| formula | symmetry | functional | theoretical least direct gap [eV] |
|---|---|---|---|
| Li2B2S5 | Cmcm | HSE06 | 3.50 |
| CsLaTa2O7 | P4/mmm | r2SCAN | 3.00 |